Calculated properties

Calculations on an O atom (of a hydroxyl; neighbours In at 2.11 Å (which has 5 O), Zn at 2.17 Å (4 O), Zn at 2.19 Å (4 O); H at 0.973 Å; 0.97 Å from the defect) at interstitial H (charge +1; as a hydroxyl; nearest metals In at 2.6 Å, Zn at 2.7 Å, Zn at 2.7 Å, Zn at 2.7 Å and Ga at 3.3 Å) in InGaZnO₄ (amorphous, low density, 5.24 g/cm³) with HSE06 ΔSCF on r2SCAN geometries (remark: a learned potential made the glass; without the cell's charged background, about 0.2 eV higher per unit of positive charge) yield an O 1s core-level shift (CLS) from the mean O binding energy in the pristine film of 2.06 eV.

With LAK ΔSCF on r2SCAN geometries, we obtain for an O atom (neighbours Ga at 1.82 Å (which has 4 O), In at 2.14 Å (5 O), In at 2.19 Å (5 O)) in amorphous In-Ga oxide (In:Ga = 3:1) (defect-free, quenched sample 3) (remark: not checked against measurements; a learned potential made the glass) an O 1s core-level shift (CLS) from the mean O binding energy in the pristine film of 0.20 eV.